{"compound": "Sc (scandium)", "space_group": "P63/mmc", "system": "(10-10) cleavage, interlayer spacing 1.92 Å at the cleavage plane", "method": "DFT (r2SCAN)", "remark": "not checked against measurements; a lower, probably false magnetic state was set aside", "relaxed work of separation (both faces together, in the 1×1 cell) [J/m²]": 2.58, "rigid work of separation (both faces together, unrelaxed) [J/m²]": 2.68, "peak traction (in rigid separation) [GPa]": 12.1, "opening at the peak traction [Å]": 0.98, "rigid work of separation per broken bond [eV]": 0.48}
{"compound": "CCHCHCHCC on Pt(111)", "method": "rev-vdW-DF2", "remark": "this method missed its lab check", "formation energy (against CH4(g) and H2(g)) [eV]": 6.86}
{"compound": "otherwise clean InAs(110)", "system": "reaction Ga(C2H5)2* → GaC2H5* + H* + C2H4(g) (β-hydride elimination; the group's β H atom goes to a surface In atom that is bonded to its site) at two bonded surface atoms (In-H and As-Ga(C2H5)2), 1.57 nm² cell", "method": "ωB97M-V//r²SCAN+rVV10", "remark": "not checked against measurements", "reaction energy (to the separated products) [eV]": 1.59, "reaction energy (to the adsorbed products, before desorption) [eV]": 0.99, "desorption energy of the gaseous product [eV]": 0.59}
{"compound": "Al(C2H5)2F adsorbed on Al/Ru-terminated RuAl(110)", "method": "detailed balance with unit sticking on r²SCAN+rVV10//rev-vdW-DF2", "remark": "the same calculation in rev-vdW-DF2 missed its lab check on binding energies; the slab's lower magnetic state isn't used", "log10 of the desorption rate constant in s⁻¹ (200 °C)": -5.7, "log10 of the desorption rate constant in s⁻¹ (300 °C)": -1.4, "log10 of the desorption rate constant in s⁻¹ (400 °C)": 1.6}
{"compound": "polar orthorhombic (Pca21) HfO2 with Ho on 6.25% of the cation sites and compensating vacancies on 1.56% of the O sites", "system": "stress-free, one quasi-random Hf30Ho2O63 cell", "method": "DFT (PBEsol)", "remark": "not checked against measurements", "lattice constant a [Å]": 5.242, "lattice constant b [Å]": 5.033, "lattice constant c [Å]": 5.070}
{"compound": "aqueous-phase rupture of the Si-H bond of the Si model Si(SiH3)(OH)2-H by F⁻ accompanied by NH4⁺", "system": "associative mechanism, 3 additional explicit waters, preformed etchant complex at 1 mol/L", "method": "PBE0-D3(BJ)/SMD//B3LYP-D4", "remark": "this method missed its lab check", "Gibbs energy of the reactant complex relative to the separated reactants (25 °C) [kJ/mol]": 6.7, "Gibbs energy of the first transition state relative to the separated reactants (Si-F forms, 25 °C) [kJ/mol]": 34.5, "Gibbs energy of the intermediate relative to the separated reactants (adduct, 25 °C) [kJ/mol]": 26.1, "Gibbs energy of the second transition state relative to the separated reactants (Si-H breaks and H transfer, 25 °C) [kJ/mol]": 55.7, "Gibbs energy of the product complex relative to the separated reactants (25 °C) [kJ/mol]": -61.1}
{"compound": "β-gallium oxide", "space_group": "C2/m", "system": "sulfur dopant on an oxygen site next to a lithium dopant on a gallium site (S_O–Li_Ga), charge -1, spin 1/2, on the Ga site with 4 O at a mean 1.84 Å and the O site with 3 Ga at a mean 1.91 Å, about Cs symmetry, nucleus: Ga with 5 O at 1.94 to 2.13 Å and 1 S at 2.30 Å, 2.3 Å from the atom with the most spin, mean of 2 alike", "method": "PBEsol on HSE06 geometries", "remark": "this charge is never the stable one; the isotropic part lacks core polarization", "isotropic ⁶⁹Ga hyperfine coupling a [MHz]": -64.2, "axial ⁶⁹Ga hyperfine coupling b (A∥ = a + 2b) [MHz]": -0.81}
{"compound": "zero-bias junction of w-Al0.75Y0.25N(0001) with Hf-terminated HfN(111) on both sides", "system": "8 cation layers thick, ordered alloy with minority cations in zigzag chains, rock-salt HfN strained to match the film, abrupt interfaces, single domain", "method": "LDA on r²SCAN+rVV10 geometries", "remark": "the same calculation in HSE06 missed its lab check", "electron barrier (interface that the polarization points away from) [eV]": 0.41, "electron barrier (interface that the polarization points toward) [eV]": 0.89, "hole barrier (interface that the polarization points away from) [eV]": 2.39, "hole barrier (interface that the polarization points toward) [eV]": 1.90}
{"compound": "c-indium oxide", "system": "zinc dopant on an indium site next to a nitrogen dopant on an oxygen site (Zn_In–N_O), charge +4, C1 symmetry, local vibrational mode: the 2nd highest of 4 found about its light atoms, mainly a stretch of O-N", "method": "DFT (r2SCAN)", "remark": "its lab check passed, but had no case like this; the defect has a further local mode, which wasn't calculated", "harmonic wavenumber [cm-1]": 1291, "harmonic wavenumber (¹⁵N in place of ¹⁴N at the defect's N) [cm-1]": 1264, "harmonic wavenumber (¹⁸O in place of ¹⁶O at an O 1.25 Å from the defect's N) [cm-1]": 1267}
{"compound": "reaction Rh(CH2CHCHCH2)(Cp)* + H* → Rh(CH2CHCHCH2)* + CpH* on Rh(100)", "method": "harmonic transition-state theory on optB88-vdW//rev-vdW-DF2", "remark": "the same calculation in rev-vdW-DF2 missed its lab check on barriers; an adsorbate's ring lies on the surface, and has nearly left its metal; the saddle is only one stage's, and another may be higher; DFT didn't follow the whole path", "log10 of the forward rate constant in s⁻¹ (200 °C, per site at unit coverages)": 2.7, "log10 of the forward rate constant in s⁻¹ (300 °C, per site at unit coverages)": 4.5, "log10 of the forward rate constant in s⁻¹ (400 °C, per site at unit coverages)": 5.7}
{"compound": "NbSi2 (niobium disilicide)", "space_group": "P6222", "system": "silicon vacancy next to a carbon interstitial defect (V_Si–C_i)", "method": "RPBE", "remark": "not checked against measurements", "formation energy relative to that of C on Si's site [eV]": 0.03, "formation energy relative to that of C's most stable site (extreme Nb-rich limit, where a native defect costs no energy) [eV]": 0.03, "formation energy relative to that of C's most stable site (extreme Si-rich limit, where a native defect costs no energy) [eV]": 2.30, "formation energy relative to that of C's most stable site (chemical potentials midway between their two extremes) [eV]": 0.47}
{"compound": "wet-etch step in which aqueous OH⁻ breaks the Si-N bond of the SiCN cluster model SiF3-NHCH3", "system": "3 additional explicit H₂O, etchant at 1 mol L⁻¹, alternative pathway (associative) rather than the lowest found", "method": "ωB97M-V/C-PCM//B3LYP-D4", "remark": "this method missed its lab check; ωB97M-V's Si-N barriers are far below those from measured etch rates", "Gibbs energy barrier at 25 °C (largest rise from the reactants or any minimum reached first) [kJ/mol]": 42.8}
{"compound": "interstitially incorporated H in amorphous In–Ga–Sn–Zn–O (atomic ratio In:Ga:Sn:Zn = 2:1:1:2)", "system": "model 4 (145 atoms/cell)", "method": "DD-PBE0 + transition-state theory with r²SCAN prefactors", "remark": "a learned potential made the glass; the activation energy is too high, to judge by measurements on In-Ga-Zn oxides", "log10 of the defect's diffusivity in cm²/s (charge +1, at 100 °C)": -18.5, "log10 of the defect's diffusivity in cm²/s (charge +1, at 200 °C)": -14.9, "log10 of the defect's diffusivity in cm²/s (charge +1, at 300 °C)": -12.6, "log10 of the defect's diffusivity in cm²/s (charge +1, at 400 °C)": -10.9}
{"compound": "reaction N2H4* → 2 NH2* on Ru(0001) precovered with 1.3 dmpd per nm²", "system": "1.59 nm² cell, dmpd: 2,4-dimethylpentadienyl", "method": "rev-vdW-DF2", "N-N distance in the transition state (breaking bond) [Å]": 1.85, "magnitude of the transition state's imaginary frequency (rigid slab) [cm-1]": 421, "net Bader charge on the adsorbate in the transition state [e]": -0.14, "zero-point correction to the forward barrier [eV]": -0.10}
{"compound": "bond-breaking step HCOOH* → HCO* + OH* on Ir(111) with a pre-adsorbed (EtCp) layer of 1.9 nm⁻²", "system": "A = 1.61 nm²", "method": "optB88-vdW//rev-vdW-DF2", "remark": "the same calculation in rev-vdW-DF2 missed its lab check on clean surfaces' barriers", "activation barrier from the adsorbed reactant [eV]": 0.35, "reverse activation barrier from the separately adsorbed products [eV]": 0.31}
{"compound": "reaction Ni(EtCp)2* + O* → Ni(EtCp)* + cyclo[C(CH2CH3)(O)CHCHCHCH]* on Ni(111)", "method": "r²SCAN+rVV10//rev-vdW-DF2", "remark": "the same calculation in rev-vdW-DF2 missed its lab check; the path may rise further; only an estimate, as no saddle converged", "activation barrier from the separately adsorbed reactants [eV]": 0.33}
{"compound": "aqueous oxidation of the Si-H bond of Si(SiH3)F2-H (a cluster model of silicon) by peracetic acid with HF", "system": "3 additional explicit water molecules, 1 M preassociated etchant, stepwise oxidation", "method": "PBE0-D3(BJ)/SMD//B3LYP-D4", "remark": "this method missed its lab check", "Gibbs energy of the reactant complex relative to the separated reactants (25 °C) [kJ/mol]": 23.9, "Gibbs energy of the intermediate relative to the separated reactants (adduct, 25 °C) [kJ/mol]": 33.7, "Gibbs energy of the second transition state relative to the separated reactants (H-O forms, Si-H breaks, O-O breaks and H transfer, 25 °C) [kJ/mol]": 58.4, "Gibbs energy of the product complex relative to the separated reactants (25 °C) [kJ/mol]": -439.5}
{"compound": "the reaction Cu(hfac)(vtms)* → Cu(CF3C(O)CC(CF3)O)(vtms)* + H* on Al-terminated θ-CuAl2(001) precovered with 15.9 Al per nm²", "system": "1.83 nm² cell, hfac: hexafluoroacetylacetonate, vtms: vinyltrimethylsilane, SiC5H12", "method": "harmonic transition-state theory on RPBE//rev-vdW-DF2", "remark": "the barrier may be far too high, as the path may not begin at the reactant's lowest pose; may be too fast, as any rise to the separated fragments isn't counted", "log10 of the reaction probability per collision from the gas (300 °C)": -15.2}
{"compound": "Mo3Si (trimolybdenum silicide)", "space_group": "Pm-3n", "system": "carbon interstitial defect (C_i), in equilibrium with CH4 and H2 at 1 bar each, compound phases excluded", "method": "r²SCAN+rVV10 on rescaled r²SCAN geometries", "remark": "not checked against measurements", "log10 of the solubility in C atoms per host atom (100 °C)": -54.3, "log10 of the solubility in C atoms per host atom (400 °C)": -27.5, "log10 of the solubility in C atoms per host atom (800 °C)": -14.8}
{"compound": "low-cristobalite SiO2(101) (single-silanol coverage: 4.9 nm⁻²)", "system": "band of the bend of CH bonded to two C and Hf (mixed with the Si-O stretch of OH bonded to Si; the 4th highest in wavenumber of 5 such; 5 modes per cell) at the reacting site after the step O-Hf(C5H5)2Cl* + H2O → O-Hf(C5H5)2(OH)* + HCl (earlier: HfCp2Cl2 binds at O-H and loses Cl as HCl), simulation cell of 1.6 nm²", "method": "r²SCAN+rVV10", "remark": "such values missed their lab check in r2SCAN+rVV10; the product may have lower forms", "harmonic wavenumber of the band's lowest mode [cm-1]": 917, "harmonic wavenumber of the band's highest mode [cm-1]": 946}
{"compound": "hydroxylated α-Al2O3(0001) surface with 15.3 bridging OH groups per nm²", "system": "band of the bend of OH bonded to two Al (the 3rd highest in wavenumber of 4 such; one mode per cell) at the reacting site after the step O-H* + MoF6 → O-MoF5* + HF, simulation cell of 1.4 nm²", "method": "r²SCAN+rVV10", "remark": "not checked against measurements; the product may have lower forms", "infrared intensity (per cell, field normal to the surface) [km/mol]": 17}
{"compound": "a-In-Zn-O (cation ratio In:Zn = 5:1)", "system": "O atom (bonded to 3 In and 1 Zn; 3.15 Å from the defect) at interstitial H (charge -1; as H on metal; nearest metals In at 1.9 Å, In at 2.0 Å, Zn at 2.7 Å, In at 3.2 Å and In at 3.4 Å)", "method": "DFT (r2SCAN)", "remark": "such values missed their lab check; a learned potential made the glass; usually not the lowest form at this charge; the sign means little, as η is near 1", "quadrupole coupling C_Q of ¹⁷O [MHz]": -1.75, "field-gradient asymmetry η": 0.94}
{"compound": "the reaction SiCl2OC(CH3)(CHC(CH3)(O))* → SiClOC(CH3)(CHC(CH3)(O))* + Cl* on Co/Si-terminated CoSi2(110)", "method": "r²SCAN+rVV10//rev-vdW-DF2", "remark": "the same calculation in rev-vdW-DF2 missed its lab check", "activation barrier from the adsorbed reactant [eV]": 0.27}
{"compound": "non-crystalline InGaZnO4", "system": "reaction Ga-O + HBr → Ga-Br + H-O of one molecule with one Ga-O bond, for cleavage of an individual 1.87 Å Ga–O bond chosen for a low-lying transition state, target Ga bearing 5 O, departing O shared by 2 Ga and 1 Zn at 115° and 123° to that bond", "method": "r²SCAN+rVV10", "remark": "a learned potential made the glass; the molecule falls apart with no barrier; the attacked bond doesn't fully break", "calculated gap of the cell at Γ (in the product) [eV]": 1.43}